DFT results

- [Rh(NH3)6]³⁺(aq), oct., spin mult. 1: B3LYP-D4/C-PCM with no outer waters r(N–H) for the most positive H 1.025 Å, zero-point vibrational energy (ZPVE) 628.4 kJ mol⁻¹, harmonic Rh–ligand symmetric stretching frequency 492 cm^-1, number of atoms coordinated to Rh 6